ordered In0.2Al0.8N (No. 166), biaxial ε∥ = +1.6%, (0001) plane
functional: DFT (PBEsol)
energy relative to the unstrained cell: 8.723 meV/atom
mean in-plane stress, positive in tension: 9.336 GPa

CsCl-type RhIn (Pm-3m), -3% biaxial strain in the (001) plane
functional: BEEF-vdW
remark: doubtful
energy relative to the unstrained cell: -1.946 meV/atom

AuGaSe2 (No. 84), +2% biaxial strain parallel to (110), zero out-of-plane strain
functional: DFT-LDA
remark: doubtful: it relaxed to a cell whose proportions differ from the given one's by over 8%
energy relative to the unstrained cell: 2.927 meV/atom
mean in-plane stress, positive in tension: 0.930 GPa

A15 Ti3Ir (No. 223), biaxial ε∥ = +1.2%, (001) plane
functional: SevenNet-l3i5 (machine-learned potential)
energy relative to the unstrained cell: 2.118 meV/atom
mean in-plane stress, positive in tension: 1.804 GPa